With DFT (PBEsol), we obtain for BiInCdTe in R3m a Voigt–Reuss–Hill shear modulus of 14.65 GPa, an E$_{VRH}$ of 38.89 GPa, a c$_{11}$ of 60.73 GPa, a c$_{12}$ of 28.13 GPa, a c$_{13}$ of 23.69 GPa and a c$_{33}$ of 65.62 GPa.
With MACE-MPA-0 (machine-learned potential), we obtain for Ni$_5$Sc in Cmmm (remark: without LO-TO splitting) a highest phonon wavenumber at q = 0 (without LO–TO splitting) of 256 cm⁻¹.